DFT results

formula; symmetry; system; measured; functional; remark; result
MnRhSb; F-43m; (110) surface, 4.2 Å film; -; vdW-DF2; -; "density of electronic states g(E) within roughly 0.2 eV on either side of the Fermi level 0.752 states/eV per atom; spin polarization around the Fermi energy -38.65 %; max. atomic spin moment ms 3.755 μB"
SnSSe; C2/c; sheet, 1 layer; -; mBEEF; -; electron affinity (EA) 5.25 eV
Mo3Rh5; Amm2; neutral Rh-on-Mo antisite (site 3 of 3), 32-atom cell; -; DFT-r2SCAN; -; density of electronic states g(E) within roughly 0.4 eV on either side of the Fermi level 0.780 states/eV per atom
W₂Al; -; (11-20)-oriented slab, ~13 Å thick ({110} of the parent cubic lattice); -; DFT-PBEsol; -; workfunction 4.94 eV
tetragonal molybdenum digermanide; -; -; -; optB88-vdW; -; density of electronic states g(E) within roughly 0.4 eV on either side of the Fermi level 0.291 states/eV per atom
(100) Ti₃Pt₂NiGe₃ surface; Imm2, orthorhombic; 8.2 Å slab; -; vdW-DF3-opt1; doubtful: it includes the strain energy of another functional's geometry; surface formation energy 2.23 J/m²
Ta₃GeN; Cmcm, orthorhombic; neutral tantalum monovacancy (17-fold site), 30-atom host supercell; -; DFT-PBEsol; -; density of electronic states g(E) within roughly 0.4 eV on either side of the Fermi level 0.472 states/eV per atom
γ-indium monoselenide; R3m, rhombohedral; -; band gap = 1.32 eV (rhombohedral, indirect); DFT-HSE06; -; "computed widest DOS gap near the Fermi level EF 1.196 eV; computed gap between the highest occupied and lowest unoccupied levels 1.196 eV"
Sc4MoAl3; I4/mmm; Ti substituting for Sc, 25% Ti; -; DFT-PBEsol; -; density of electronic states g(E) within roughly 0.4 eV on either side of the Fermi level 0.504 states/eV per atom
Ga₅PAs₄; Imm2, orthorhombic; -; -; DFT-r2SCAN; -; hole eff. mass (directional harmonic avg.) 0.172 m_0
ilmenite-type CuVO₃; R-3, rhombohedral; substitutional cadmium impurity at the vanadium site, substituted fraction x = 1/8; -; DFT-PBEsol; -; "computed widest DOS gap near the Fermi level EF 0.491 eV; computed gap between the highest occupied and lowest unoccupied levels 0.000 eV"
(001) Au₂Al surface; Pnma, orthorhombic; 4.4 Å slab; -; DFT-r2SCAN; -; "nearest-neighbor distance averaged over all atoms 2.733 angstrom; vertical distance between the film's topmost and bottommost nuclei 2.752 angstrom; minimum interatomic distance 2.733 angstrom"
Ti10PdSb5; C2; neutral Ti-on-Sb antisite (next to 2 Pd and 8 Ti), 32-atom cell, from the pure elements; -; SevenNet-0 (machine-learned potential); -; defect formation energy 1.27 eV
Mg₃Au₂In₂Ge₂; Cm, monoclinic; -; -; DFT-PBEsol; -; "average bond length from Ge to its 4 closest atoms 2.668 angstrom; average bond length from In to its 4 closest atoms 2.727 angstrom"
SrZnO2; Pnma; (100) surface, 8.7 Å film; -; DFT-HSE06; doubtful: the cells may differ in a second way, such as a distortion that only some of them made, so their differences needn't come from the stated change; surface formation energy 1.03 J/m²
Mg₄ZrAg₅; P4/mmm, tetragonal; -; -; SevenNet-l3i5 (machine-learned potential); -; K0 72 GPa
Ba₂Pt₃PdGa₄; C222, orthorhombic; neutral gallium monovacancy (site 2 of 3), 30-atom host supercell; -; DFT-PBEsol; -; density of electronic states g(E) within roughly 0.4 eV on either side of the Fermi level 0.511 states/eV per atom
Ge₇Si₄C₃; R3m, rhombohedral; neutral germanium monovacancy (site 2 of 7), supercell size: 42 atoms, reference: pure elements; -; r2SCAN+SOC; doubtful: it includes the strain energy of another functional's geometry; defect formation energy 1.61 eV
(11-20) ZrTi₃C₂S₂ surface; P3m1, trigonal; 8.1 Å slab; -; DFT-HSE06; -; workfunction 3.38 eV
Ta5Nb2Co6; R-3m; (10-11) surface, 4.2 Å film; -; DFT-HSE06; -; "density of electronic states g(E) within roughly 0.2 eV on either side of the Fermi level 0.590 states/eV per atom; spin polarization around the Fermi energy -14.42 %; max. atomic spin moment ms 1.804 μB"
InGa₃P₂Sb₂; P-4m2, tetragonal; substitutional germanium impurity at the gallium site (next to 4 Sb), substituted fraction x = 1/12; -; DFT-r2SCAN; -; "computed widest DOS gap near the Fermi level EF 0.210 eV; computed gap between the highest occupied and lowest unoccupied levels 0.000 eV"
tetragonal PbTiO3; P4mm; Pt substituting for Ti, 1 in 6; -; DFT (LDA); doubtful: it includes the strain energy of another functional's geometry; substitution energy E_sub 8.11 eV
Mg2Au3Bi; P4/mmm; -; -; DFT-HSE06; -; density of electronic states g(E) within roughly 0.4 eV on either side of the Fermi level 0.346 states/eV per atom
MgZn₂Te₃; Cc, monoclinic; substitutional selenium impurity at the tellurium site (site 3 of 3), substituted fraction x = 1/18; -; DFT-HSE06; -; substitution energy E_sub -0.43 eV
Ag8Al; I4/mmm; (100) surface, 12.8 Å film; -; r2SCAN+D4; -; workfunction 4.13 eV
ZrInAl₂; I-4m2, tetragonal; neutral zirconium monovacancy, 36-atom host supercell; -; DFT-r2SCAN; -; density of electronic states g(E) within roughly 0.4 eV on either side of the Fermi level 0.360 states/eV per atom
Sc₆PtSe₂; P-62m, hexagonal; -; -; MS0; -; volume per atom 20.4 Å^3/atom
CoPt4Ni3Si8; Pm; Au substituting for Pt (site 1 of 4), 1 in 8; -; DFT-r2SCAN; -; density of electronic states g(E) within roughly 0.4 eV on either side of the Fermi level 0.252 states/eV per atom
(100) RhPt₂Zn surface; I4/mmm, tetragonal; 7.7 Å slab; -; WC; doubtful: it includes the strain energy of another functional's geometry; surface formation energy 2.25 J/m²
Sc2SbS; Pnma; (001) surface, 13.1 Å film; -; PET-MAD-S 1.6 (machine-learned potential); -; surface formation energy 1.44 J/m²
Pt₃Au₂Cu₄; C2/m, monoclinic; neutral copper-on-platinum antisite (next to 3 Au, 6 Cu and 3 Pt), supercell size: 36 atoms, reference: pure elements; -; DFT-PBEsol; -; defect formation energy -0.11 eV
(100) KTlS surface; P2₁/m, monoclinic; 11.1 Å slab; -; vdW-DF3-opt1; -; electron affinity (EA) 2.13 eV